Computed values

CsTlTe (P3m1), (11-20) surface, 14.9 Å film by r2SCAN+SOC -> E_surf 0.1 J m⁻²
Co4AgAl5 (P4/mmm), (110) surface, 4.0 Å film by HISS (remark: doubtful: it includes the strain energy of another functional's geometry) -> E_surf 2.3 J m⁻²
ZrPtGe (No. 186), (11-20) facet, film 8.6 angstroms in thickness by optPBE-vdW (remark: doubtful: it includes the strain energy of another functional's geometry) -> E_surf 1.8 J m⁻²
Sc₆Ru₅Co (No. 71), (001) facet, film 20.0 angstroms in thickness by vdW-DF-cx (remark: doubtful: it includes the strain energy of another functional's geometry) -> E_surf 2.3 J m⁻²
Sc2In3GaN6 (C2/m), (100) surface, 4.8 Å film by WC (remark: doubtful: it includes the strain energy of another functional's geometry) -> E_surf 2.1 J m⁻²
BaCaNi4Ge2 (P-6m2), (11-20) surface, 6.1 Å film by PET-OMat-S (machine-learned potential) -> E_surf 1.0 J m⁻²
UCuGa (P63/mmc), (10-10) surface, 11.9 Å film by GGA-PBEsol -> E_surf 1.7 J m⁻²
AgSn₂As₃ (No. 9), (010) facet, film 19.2 angstroms in thickness by PET-OMat-S (machine-learned potential) -> E_surf 0.4 J m⁻²
gallium(III) arsenate (No. 20), (110) facet, film 10.0 angstroms in thickness by r²SCAN -> E_surf 0.8 J m⁻²
ilmenite-type sodium manganese trichloride, (10-11) facet, film 10.8 angstroms in thickness by HSE -> E_surf 0.2 J m⁻²
NbMo (No. 227), (110) facet, film 9.0 angstroms in thickness by HSE (remark: doubtful: it includes the strain energy of another functional's geometry) -> E_surf 2.8 J m⁻²
YScIn₂N₄ (No. 11), (010) facet, film 5.0 angstroms in thickness by HISS (remark: doubtful: it includes the strain energy of another functional's geometry) -> E_surf 2.2 J m⁻²
orthorhombic AISe, (100) facet, film 14.6 angstroms in thickness by HISS (remark: doubtful: it includes the strain energy of another functional's geometry) -> E_surf 0.4 J m⁻²
AuAgIn₄ (No. 123), (101) facet, film 7.6 angstroms in thickness by DFT-LDA (remark: doubtful: it includes the strain energy of another functional's geometry) -> E_surf 0.7 J m⁻²
Sr₂ScO₃Cl (No. 129), (100) facet, film 8.1 angstroms in thickness by GGA-PBEsol -> E_surf 0.8 J m⁻²
Rb₄KF₅ (No. 87), (001) facet, film 11.1 angstroms in thickness by r²SCAN -> E_surf 0.2 J m⁻²
MgRh₂ (No. 194), (10-10) facet, film 8.8 angstroms in thickness by HSE12 (remark: doubtful: it includes the strain energy of another functional's geometry) -> E_surf 1.7 J m⁻²
La2Pd6P (R-3m), (0001) surface, 22.6 Å film by r2SCAN+SOC -> E_surf 1.0 J m⁻²
CoCuSn₄ (No. 123), (101) facet, film 14.4 angstroms in thickness by GGA-PBEsol -> E_surf 0.7 J m⁻²
FeRh₅Ga₄ (No. 123), (110) facet, film 8.4 angstroms in thickness by GGA-PBEsol -> E_surf 1.7 J m⁻²
Nb₂Te₃ (No. 11), (010) facet, film 8.9 angstroms in thickness by r2SCAN+D3(BJ)-ATM (remark: doubtful: it includes the strain energy of another functional's geometry) -> E_surf 0.9 J m⁻²
CaRhBi (No. 62), (100) facet, film 10.9 angstroms in thickness by r2SCAN+SOC (remark: doubtful: it includes the strain energy of another functional's geometry) -> E_surf 0.8 J m⁻²
Mg₇Zn₂Al₂ (No. 12), (010) facet, film 8.2 angstroms in thickness by r2SCAN-L (remark: doubtful: it includes the strain energy of another functional's geometry) -> E_surf 0.8 J m⁻²
Ge3O4 (Pbam), (010) surface, 16.7 Å film by DFT-LDA (remark: doubtful: it includes the strain energy of another functional's geometry) -> E_surf 0.5 J m⁻²